Computed values

When the gas-phase protolysis TiH2F2 + H2 → TiH3F + HF is calculated with ωB97X-D3(BJ), the Ti–F interatomic distance for the bond that reacts in the first reactant is 1.74 Å, the Ti-F Mayer BO (reacting bond, reactant 1) is 0.98, the Hirshfeld partial charge on the Ti atom of the first reactant is 0.68 e, the H-H bond length (reacting bond, second reactant) is 0.76 Å and the Mayer bond index of the reacting H–H bond of the second reactant is 1.00.

When Cl bound to the C vacancy in Ti$_2$CN (space group I4$_1$/amd, tetragonal) (6 Ti + 5 N + 7 C around Cl, one N displaced from its own site to a site of C, vacancy formation included, Cl reference Cl$_2$(g), removed C reference pure C) is calculated with r2SCAN (remark: not checked against measurements), the E$_{sol}$ (no ZPE) is 1.77 eV and the dissolution energy including zero-point vibrational energy is 1.82 eV.